formula; case; theory; remark; initial-state O 1s binding-energy shift (relative to its element's mean in the defect-free film) [eV]; initial-state O 1s binding-energy shift (relative to the same atom without the defect) [eV]
amorphous indium-zinc oxide (2:1 In:Zn); "O atom (bonded to 4 In; 2.59 Å from the defect) at an O vacancy (charge 0; the missing O was bonded to 3 In and 1 Zn; nearest metals In at 1.6 Å, Zn at 1.8 Å, In at 2.0 Å, In at 2.9 Å and In at 3.7 Å)"; r²SCAN; "not checked against measurements; a learned potential made the glass; includes a lasting rearrangement of the glass; with the core hole its sign may differ"; -0.09; 0.19
amorphous indium-zinc oxide (1:2 In:Zn); "O atom (bonded to 1 In and 3 Zn; 3.05 Å from the defect) at two interstitial H from a split H2 (charge 0; as one H on metal and a hydroxyl; the metals nearest to either H are Zn at 1.6 Å, Zn at 2.4 Å, Zn at 2.4 Å, Zn at 2.5 Å and In at 2.6 Å)"; r²SCAN; "not checked against measurements; a learned potential made the glass; with the core hole its sign may differ"; -0.09; -0.14
amorphous gallium-zinc oxide (1:5 Ga:Zn); "O atom (bonded to 1 Ga and 2 Zn; 3.18 Å from the defect) at an O vacancy (charge 0; the missing O was bonded to 1 Ga and 3 Zn; nearest metals Zn at 1.6 Å, Ga at 1.6 Å, Zn at 2.4 Å, Zn at 2.4 Å and Ga at 3.2 Å)"; r²SCAN; "not checked against measurements; a learned potential made the glass; with the core hole its sign may differ"; -0.01; 0.15
amorphous gallium-zinc oxide (1:2 Ga:Zn); "O atom (bonded to 1 Ga and 2 Zn; 3.82 Å from the defect) at an O vacancy (charge +2; the missing O was bonded to 1 Ga and 3 Zn; nearest metals Zn at 2.3 Å, Zn at 2.4 Å, Zn at 2.7 Å, Ga at 3.0 Å and Ga at 3.5 Å)"; r²SCAN; "not checked against measurements; a learned potential made the glass; without the cell's charged background, about 0.2 eV higher per unit of positive charge; with the core hole its sign may differ"; -0.08; -0.04